PBEsol predicts that tetragonal Al5PtNi2 in No. 139 (lattice fixed to that of Fe5PtNi2) has a nearest-neighbor distance averaged over all atoms of 2.406 angstrom and an average distance from the Al site to its 12 nearest neighbors of 2.564 angstrom. r2SCAN predicts that orthorhombic VNiSi in No. 62 (strained +1.5% in shear between [001] and [100]) has a nearest-neighbor distance averaged over all atoms of 2.330 angstrom, a smallest first-neighbour distance of vanadium of 2.498 angstrom and a longest V–neighbour distance in the first coordination sphere of 3.247 angstrom. PBEsol gives hexagonal Ba2NiCuAs2 in No. 187 (lattice fixed to that of Sr2NiCuAs2) a nearest-neighbor distance averaged over all atoms of 2.648 angstrom and an average distance from the Ba site to its 12 nearest neighbors of 3.228 angstrom. r2SCAN gives monoclinic RhZn2Ga in No. 11 (+1% biaxial (001) strain at constant perpendicular cell length) a nearest-neighbor distance averaged over all atoms of 2.510 angstrom, a smallest first-neighbour distance of zinc of 2.439 angstrom and a longest Zn–neighbour distance in the first coordination sphere of 2.901 angstrom.